DFT results

ordered Sn₀.₅Si₀.₅O₂ in No. 216 was studied in rev-vdW-DF2, where its bulk modulus B0 equals 98 GPa. Within GGA-PBEsol, SnSi3O8 in C2 is found to have a bulk modulus B0 of 10 GPa. Sc₂AlN₃ in No. 8 was studied in MACE-MPA-0 (machine-learned potential), where its bulk modulus B0 equals 142 GPa. ordered Ga₀.₅Al₀.₅As in No. 156 was studied in GFN1-xTB (tight binding), where its bulk modulus B0 equals 61 GPa. Zr3Ti4N7 in R3m was studied in MACE-MPA-0 (machine-learned potential), where its bulk modulus B0 equals 256 GPa. Within LDA, Ca₂SrPBi in No. 123 is found to have a bulk modulus B0 of 43 GPa. Within PET-OMat-S (machine-learned potential), Zr₃NiSi₄ in No. 6 is found to have a bulk modulus B0 of 117 GPa. Zn₅HgS₆ in No. 156 was studied in SevenNet-0 (machine-learned potential), where its bulk modulus B0 equals 66 GPa.